First-principles data

## M-YTaO4 (C2/c), interstitial Cl
the study of a defect (r²SCAN, against HSE06's band edges) results
defect's formation energy in mid-gap, under the growth that favours it: 4.95 eV
interstitial's formation energy in mid-gap, from its element: 3.75 eV

## keatite (silica) (#96), vanadium on the silicon site
the study of a defect (r²SCAN, against HSE06's band edges) results
defect's formation energy in mid-gap, under the growth that favours it: 1.10 eV

## SrEr2O4 (Pnma), Sr vacancy
the study of a defect (r²SCAN, against HSE06's band edges, with one trapped carrier's self-interaction removed) results
defect's formation energy in mid-gap, under the growth that favours it: -0.23 eV

## Cu2SiTe3 (Cc), interstitial H
the study of a defect (r²SCAN+rVV10, against HSE06's band edges) results
defect's formation energy in mid-gap, under the growth that favours it: 1.01 eV

## SnCdCu2Se2S2 (#5), Ge_i
the study of a defect (r²SCAN, against HSE06's band edges) results
defect's formation energy in mid-gap, under the growth that favours it: 2.50 eV
interstitial's formation energy in mid-gap, from its element: 2.26 eV

## Cd3Mg2Se5 (#119), Sb_Se
the study of a defect (r²SCAN+rVV10, against HSE06's band edges, with one trapped carrier's self-interaction removed) results
defect's formation energy in mid-gap, under the growth that favours it: 1.19 eV

## tetragonal BaTiO3 (P4mm), Zn on Ti's site
the study of a defect (r²SCAN, against HSE06's band edges, with one trapped carrier's self-interaction removed) results
defect's formation energy in mid-gap, under the growth that favours it: -0.15 eV
defect's formation energy in mid-gap on its cheapest site, under the growth that favours it: -0.15 eV

## Bi3ScO6 (R-3), interstitial Cu
the study of a defect (r²SCAN, against HSE06's band edges) results
defect's formation energy in mid-gap, under the growth that favours it: 1.58 eV
interstitial's formation energy in mid-gap, from its element: 1.58 eV